Within HSE, PbTlYI6 (P312) is found to have a calculated bandgap energy of 3.9 eV. Within WC, ScIn2AlN4 (R3m) (+2% biaxial strain in the (0001) plane) is found to have a calculated bandgap energy of 1.5 eV.